GGA-PBEsol run on In2Al5As7 in I-4m2 finished: heat of formation = -0.4 eV per atom
GGA-PBE run on TiGeO4 in Cmmm finished: heat of formation = -2.2 eV per atom
optB86b-vdW run on PbZnS2 in #187 (remark: doubtful: it includes the strain energy of another functional's geometry) finished: heat of formation = -0.5 eV per atom
optB86b-vdW run on CoAuSn8 in #21 finished: heat of formation = -0.1 eV per atom